[r2SCAN+rVV10] (2×1)-reconstructed Si(001) slab with the remaining surface sites capped by Cl atoms, reaction Si(SiH3)4(g) → Si(SiH3)3* + SiH3* (dissociative adsorption) at the two atoms of one dimer (bare Si and bare Si), 2.36 nm² cell: Si-Si distance at the transition state (a bond that the reaction forms, shorter of two) = 2.48 Å, Si-Si distance at the transition state (a bond that the reaction forms, longer of two) = 2.81 Å, Si-Si distance at the transition state (a bond that the reaction breaks) = 2.48 Å